Calculated properties

Q: What does r2SCAN give for an iron atom occupying a titanium lattice site ($\mathrm{Fe_{Ti}}$) (site 1 of 2) in barium titanate (BaTiO$_3$) in C222$_1$ (substituted fraction x = 1/6)?
A: The net spin magnetization integrated over the cell is 4 Bohr magnetons and the highest spin magnetic moment among all atomic sites is 3.225 Bohr magnetons.

Q: What does r2SCAN give for a neutral Ti-on-As antisite in BaTiAs2O8 in C2/m (36-atom cell)?
A: The net spin magnetization integrated over the cell is 1 Bohr magnetons and the highest spin magnetic moment among all atomic sites is 0.124 Bohr magnetons.